Computed values

amorphous HfO2 with 6.7 OH per 100 Å², then with 3.3 OH per 100 Å² replaced by Br, recoil ejection of Hf from the surface, kick along the outward normal to the Hf atom, which has 5 Hf-O and 2 Hf-Br bonds to the surface and lies 3.55 Å below the highest atom, 1.19 nm² cell at 0 K, one trajectory after a recoil of 22.43 eV, the departing fragment being the kicked atoms with any ligands that hung on them, less any that have broken away by r2SCAN molecular dynamics (remark: may be off, as the trajectory didn't conserve energy well; a learned potential made the glass) => drag-back force on the escaping fragment at 11.8 fs 7.78 eV/Å, drag-back force on the escaping fragment at 22.3 fs 8.05 eV/Å, drag-back force on the escaping fragment at 35.8 fs 5.17 eV/Å, drag-back force on the escaping fragment at 49.3 fs 3.08 eV/Å, drag-back force on the escaping fragment at 64.64 fs 1.27 eV/Å, drag-back force on the escaping fragment at 80.17 fs 4.25 eV/Å
initially bare Al(100), then modified (added Cl: 6.3 per nm²), recoil ejection of AlCl2 from the surface, kick along the outward normal to the group AlCl2 as a whole, which has 2 Al-Cl bonds to the surface and whose Al lies 1.81 Å below the highest atom, 1.27 nm² cell at 0 K, one trajectory after a recoil of 2.807 eV, the departing fragment being the kicked atoms with any ligands that hung on them, less any that have broken away by r2SCAN molecular dynamics => drag-back force on the escaping fragment at 23.28 fs 2.07 eV/Å, drag-back force on the escaping fragment at 50.49 fs 2.37 eV/Å, drag-back force on the escaping fragment at 97.24 fs 0.55 eV/Å, drag-back force on the escaping fragment at 186.84 fs -0.28 eV/Å, drag-back force on the escaping fragment at 330.98 fs -0.12 eV/Å
clean Si(100)-p(2×2) buckled-dimer surface after addition of 8.5 Br atoms per nm², recoil ejection of Br from the surface, kick along the outward normal to the Br atom, which has 1 Br-Si bond to the surface and is outermost, 1.18 nm² cell at 0 K, one trajectory after a recoil of 3.668 eV, the departing fragment being the kicked atoms with any ligands that hung on them, less any that have broken away by r2SCAN molecular dynamics => drag-back force on the escaping fragment at 17.47 fs 1.80 eV/Å, drag-back force on the escaping fragment at 38.66 fs 2.19 eV/Å, drag-back force on the escaping fragment at 66.48 fs 2.25 eV/Å, drag-back force on the escaping fragment at 126.1 fs 0.62 eV/Å, drag-back force on the escaping fragment at 233.42 fs -1.06 eV/Å, drag-back force on the escaping fragment at 281.12 fs 0.71 eV/Å
initially unterminated α-Al2O3(0001) carrying O-to-2 F replacements at 5.1 per nm², recoil ejection of AlF from the surface, 16.07 eV recoil along the outward surface normal applied to AlF as a unit, bridging ligands included, 2 Al-O, 2 Al-F and 1 F-Al surface bonds, Al 1.70 Å beneath the topmost atom, 1.37 nm² supercell, T = 0 K, single MD trajectory, fragment taken as the kicked atoms with any ligands carried along, less any that detached by r2SCAN molecular dynamics => drag-back force on the escaping fragment at 76.22 fs 1.19 eV/Å, drag-back force on the escaping fragment at 92.31 fs 2.30 eV/Å, drag-back force on the escaping fragment at 114.27 fs 2.53 eV/Å, drag-back force on the escaping fragment at 153.56 fs 1.30 eV/Å
rearranged amorphous InGaZnO4 with OH, then modified by replacing OH with Cl (3.4 per nm²), recoil ejection of InCl from the surface, outward-normal kick to InCl (4× In-O surface bonds, In at −1.89 Å relative to the highest atom), 1.16 nm² cell area, 0 K, one trajectory, 14.02 eV recoil, fragment comprising the kicked atoms and ligands that remained bound to them, less any that dissociated by r2SCAN molecular dynamics (remark: a learned potential made the glass) => drag-back force on the escaping fragment at 122.8 fs 2.42 eV/Å, drag-back force on the escaping fragment at 157.3 fs -0.11 eV/Å, drag-back force on the escaping fragment at 196.3 fs 0.26 eV/Å
rearranged form of bare β-Ga2O3(010), then modified (O replaced by 2 Cl: 0.7 per nm²), recoil ejection of GaCl from the surface, kick along the outward normal to the group GaCl as a whole with ligands that it shared with its neighbours, which has 3 Ga-O and 1 Cl-Ga bonds to the surface and whose Ga lies 0.93 Å below the highest atom, 1.37 nm² cell at 0 K, one trajectory after a recoil of 10.31 eV, the departing fragment being the kicked atoms with any ligands that hung on them, less any that have broken away by r2SCAN molecular dynamics => drag-back force on the escaping fragment at 148.15 fs 0.77 eV/Å, drag-back force on the escaping fragment at 193.15 fs 2.63 eV/Å